DFT results

Formula & System & Functional & Remark & Result \\
\hline
clean TiN(100) & Co atom (in C11H10Co2O5; bonded to 5 C and Co) of the adsorbed product of the step CCTBA → CO* + C11H10Co2O5* (CCTBA dissociates at its Co-C bond), adsorbed at an areal density of 0.86/nm² & r2SCAN ΔSCF on r2SCAN+rVV10 geometries & not checked against measurements; the product may have lower forms; a charge-transfer final state, so the main line may lie higher; less sure for a transition metal in a compound & core-level Co 2p3/2 binding-energy shift (relative to Co bonded to 5 C and Co in gaseous CCTBA, after adding the adsorbate-free surface's work function) -3.95 eV; final-state (screening) part of the Co 2p3/2 shift (relative to Co bonded to 5 C and Co in gaseous CCTBA, after adding the adsorbate-free surface's work function) -1.67 eV \\
clean CoSi$_{2}$(111) surface with Si–Co–Si trilayer termination & surface Co atom (bonded to 6 Si, and to Cl and W of the adsorbate; 0.5 Å below the adsorbate-free surface's top heavy atom) beside reacted WOCl4 (split into Cl2OW (on Co and Si), Cl (on Si) and Cl (on Co and Si)), adsorbed at an areal density of 0.91/nm² & RPBE ΔSCF on r2SCAN+rVV10 geometries & its lab check passed, but had no case like this; other products may be lower & XPS chemical shift of Co 2p3/2 from the substrate component -0.32 eV \\
bare Co(0001) & surface Co atom (bonded to 9 Co, and to C of the adsorbate; 0.1 Å above the adsorbate-free surface's top heavy atom; one of 2 alike) beside the adsorbed product of the step OMe* → O* + CH3* (earlier: OMe is adsorbed alone), coverage 1.19 per nm² & r2SCAN ΔSCF on r2SCAN+rVV10 geometries & the product may have lower forms; about the mean of a spin-split line & XPS chemical shift of Co 2p3/2 from the substrate component -0.09 eV; Co 2p3/2 CLS in the initial-state approximation, relative to the substrate peak -0.13 eV; core-hole screening contribution to the Co 2p3/2 BE shift relative to the substrate signal 0.04 eV \\
ZrO$_{2}$($\bar{1}$11) (monoclinic, clean surface) & Co atom (in C12H10Co2O6; bonded to 6 C and Co) of reacted dicobalt hexacarbonyl tert-butylacetylene (rearranged), adsorbed at an areal density of 0.75/nm² & PBEsol ΔSCF on r2SCAN+rVV10 geometries & not checked against measurements; other products may be lower; less sure for a transition metal in a compound & core-level Co 2p3/2 binding-energy shift (relative to Co bonded to 5 C and Co in gaseous CCTBA) -0.45 eV \\
clean Ge(100)-p(2×2) with buckled dimers & Co atom (bonded to 5 C and Co) of intact adsorbed dicobalt hexacarbonyl tert-butylacetylene, adsorbed at an areal density of 0.78/nm² & r2SCAN ΔSCF on r2SCAN+rVV10 geometries & not checked against measurements; partly dissociated, with a bond stretched by over 18%; less sure for a transition metal in a compound & core-level Co 2p3/2 binding-energy shift (relative to Co bonded to 5 C and Co in gaseous CCTBA) -1.37 eV; initial-state part of the Co 2p3/2 shift (relative to Co bonded to 5 C and Co in gaseous CCTBA) 0.23 eV; final-state (screening) part of the Co 2p3/2 shift (relative to Co bonded to 5 C and Co in gaseous CCTBA) -1.60 eV \\